First-principles data

| formula | symmetry | system | theory | result |
|---|---|---|---|---|
| YSc$_{3}$AlInN$_{6}$ | Pmm2 | -1.6% strain applied along the [100] axis | PBEsol | a-axis lattice constant 3.143 angstrom; b-axis lattice constant 4.597 angstrom; lattice parameter c 9.548 angstrom; ρ 5.412 g/cm^3; average nearest-neighbor distance 2.204 angstrom; minimum first-shell coordination distance d$_{min}$ of N 2.128 angstrom |
| TaNbO5 | Pmm2 | - | PBE | a-axis lattice constant 3.849 angstrom; b-axis lattice constant 7.392 angstrom; lattice parameter c 6.246 angstrom; ρ 6.613 g/cm^3; average nearest-neighbor distance 1.931 angstrom; minimum first-shell coordination distance d$_{min}$ of O 1.882 angstrom |